Simulation summary

formula; system; method; remark; result
P21/c Hf0.5Zr0.5O2 with 6.25% of the cations replaced by Gd, charge-balanced by O vacancies at 1.56% site concentration; in-plane lattice fixed to the polar phase's (001) plane at -3% biaxial strain, most stable orientation of this phase, one Hf15Zr15Gd2O63 special quasirandom structure; r2SCAN; not checked against measurements; "mean static permittivity (at fixed strain) 17.7; static permittivity normal to the film (at fixed strain, with its long axis along the film's normal and its twofold axis in the film's plane) 15.5; mean optical permittivity 4.66; lowest principal static permittivity (at fixed strain) 15.2; middle principal static permittivity (at fixed strain) 18.4; highest principal static permittivity (at fixed strain) 19.6"
polar orthorhombic (Pca21) HfO2 with Sb on 18.8% of the cation sites and compensating vacancies on 4.69% of the O sites; stress-free, one quasi-random Hf26Sb6O61 cell; r2SCAN+rVV10; -; "mean static permittivity (at fixed strain) 23.8; static permittivity along the long axis a (at fixed strain) 21.4; static permittivity along b (at fixed strain) 24.7; static permittivity along the polar axis c (at fixed strain) 25.4"
rutile TiO2 supercell (8 formula units) containing 1 oxygen vacancy and 2 Ga substituting for Ti; pseudomorphic (110) film on IrO2, lowest-energy arrangement identified, space group P1, parent rutile axes, a ≤ b, single-domain constant-strain response at 0 K; PBEsol; "the same calculation in r2SCAN+rVV10 missed its lab check; for one orientation of the dopants; the cell is polar, so this may be a frozen ferroelectric's response; undoped rutile TiO2 comes out much too soft"; "mean static permittivity 78.9; static permittivity normal to the film 79.7; static permittivity along a 54.0; static permittivity along b 72.9; static permittivity along c 110"
polar orthorhombic (Pca21) HfO2 with Ti on 6.25% of the cation sites; (111) film at -2% biaxial strain, one quasi-random Hf30Ti2O64 cell; r2SCAN+rVV10; not checked against measurements; "mean static permittivity (at fixed strain) 21.3; static permittivity normal to the film (at fixed strain) 23.0; mean optical permittivity 4.89; static permittivity along the long axis a (at fixed strain) 19.1; static permittivity along b (at fixed strain) 23.0; static permittivity along the polar axis c (at fixed strain) 21.9"